Formula, System, Method, Remark, "E_form,min + E_mig (long-range), charge +1 [eV]"
H_i in amorphous InGaZnO4 with a low mass density of 5.53 g/cm³, "EF at CBM, ½H2 as reference state, 168-atom structure no. 8", HSE06 (relaxed in HSE06), "a learned potential made the glass; the activation energy is too high, to judge by measurements", 0.58